First-principles data

[r²SCAN+rVV10] C12H8N2O6U (space group Cc, monoclinic): main component Vzz of the EFG tensor at U = 105 ×10²¹ V/m², ηQ(U) = 0.22
[r²SCAN] TiTa2Ru (space group I4/mmm): main component Vzz of the EFG tensor at Ti = 0.13 ×10²¹ V/m², ηQ(Ti) = 0.00, Ti NQCC (absolute value) = 0.781 MHz, position of the highest-frequency peak in the titanium NQR spectrum = 0.167 MHz, main component Vzz of the EFG tensor at Ru = -4.43 ×10²¹ V/m², ηQ(Ru) = 0.00